- Cs$_2$La$_2$CeO$_6$ in C2/m: r²SCAN average volume per atom 22.4 Å^3/atom
- Ca$_5$P$_3$F in P6$_3$/mcm: r²SCAN r2SCAN band gap without spin-orbit coupling 1.01 eV